DFT results

Compound & System & Theory & Remark & Result \\
\hline
O/InP(110) with 4.1 O atoms nm⁻² adsorbed on the originally clean surface & 1.47 nm² cell & r2SCAN+rVV10 & a rebuilt layer, which a real surface needn't reach & pre-modification mean Bader charge, lifted surface In bonded to 1 added O 0.87 e; final mean Bader charge on lifted surface In with 1 bonds to added O 0.78 e \\
structurally rearranged, initially clean (001) face of monoclinic ZrO$_2$ that has adsorbed 8.4 HBr molecules per square nanometer & 1.07 nm² cell & r2SCAN+rVV10 & a rebuilt layer, which a real surface needn't reach & pre-modification mean Bader charge of surface Zr that becomes bonded to 1 added Br 2.62 e; average Bader charge on surface Zr atoms with 1 added Br, after surface modification 2.66 e; mean Zr–O back-bond length before modification, for back bonds that stay intact, surface Zr bonded to 1 of the added Br 2.136 Å; post-modification average Zr–O back-bond distance (unbroken bonds) at surface Zr sites with 1 added Br 2.141 Å \\
Si$_{0.5}$Ge$_{0.5}$(100)-p(2×2) buckled dimers + 13.1 O/nm² (adsorbed on the bare surface) & 1.23 nm² cell & r2SCAN+rVV10 & a rebuilt layer, which a real surface needn't reach; one random arrangement of the alloy & pre-modification mean Bader charge, lifted surface Ge bonded to 2 added O 0.02 e; final mean Bader charge on lifted surface Ge with 2 bonds to added O 1.36 e \\
initially bare TaN(100) in its cubic phase, after O-for-N substitution of 7.8 N per nm² at 2 O per N & 0.77 nm² cell & r2SCAN+rVV10 & a rebuilt layer, which a real surface needn't reach; r2SCAN+rVV10's magnetism here may be an artefact; the slab may be too thin; the starting surface has a lower form & pre-modification mean Bader charge, lifted surface Ta bonded to 3 added O 1.90 e; final mean Bader charge on lifted surface Ta with 3 bonds to added O 2.75 e; average length on the unmodified surface of the back bonds to N that stay intact, for surface Ta later lifted and bonded to 3 added O 2.214 Å; d$_{avg}$ of uncleaved tantalum–nitrogen back bonds once the surface is modified (lifted surface Ta carrying 3 added O) 1.911 Å \\
3.6 S atoms nm⁻² on initially bare CoSi$_2$(111) ending in a Si-Co-Si trilayer & 1.10 nm² cell & r2SCAN+rVV10 & a rebuilt layer, which a real surface needn't reach & pre-modification mean Bader charge of surface Co that becomes bonded to 1 added S -1.02 e; average Bader charge on surface Co atoms with 1 added S, after surface modification -0.70 e; mean Co–Si back-bond length before modification, for back bonds that stay intact, surface Co bonded to 1 of the added S 2.290 Å; post-modification average Co–Si back-bond distance (unbroken bonds) at surface Co sites with 1 added S 2.311 Å \\
4H-SiC(000$\bar{1}$) with one H on each top C atom, after adsorbing 24.4 O per nm² & 0.98 nm² cell & r2SCAN+rVV10 & a rebuilt layer, which a real surface needn't reach; on the hexagonally stacked one of this polytype's two terraces & pre-modification mean Bader charge, lifted surface Si bonded to 2 added O 2.91 e; final mean Bader charge on lifted surface Si with 2 bonds to added O 3.20 e; average length on the unmodified surface of the back bonds to C that stay intact, for surface Si later lifted and bonded to 2 added O 1.873 Å; d$_{avg}$ of uncleaved silicon–carbon back bonds once the surface is modified (lifted surface Si carrying 2 added O) 1.834 Å \\
initially bare monoclinic WO$_3$ (001) surface at a HBr coverage of 3.7 nm⁻² & 1.08 nm² cell & r2SCAN+rVV10 & - & pre-modification mean Bader charge of surface W that becomes bonded to 1 added Br 3.13 e; average Bader charge on surface W atoms with 1 added Br, after surface modification 3.07 e; mean W–O back-bond length before modification, for back bonds that stay intact, surface W bonded to 1 of the added Br 1.851 Å; post-modification average W–O back-bond distance (unbroken bonds) at surface W sites with 1 added Br 1.888 Å \\
initially clean β-Si$_3$N$_4$(10$\bar{1}$0) surface after adsorption of 4.5 HBr molecules per nm² & 1.32 nm² cell & r2SCAN+rVV10 & a rebuilt layer, which a real surface needn't reach & pre-modification mean Bader charge of surface N that becomes bonded to 1 added H -2.28 e; average Bader charge on surface N atoms with 1 added H, after surface modification -2.01 e; mean N–Si back-bond length before modification, for back bonds that stay intact, surface N bonded to 1 of the added H 1.614 Å; post-modification average N–Si back-bond distance (unbroken bonds) at surface N sites with 1 added H 1.706 Å \\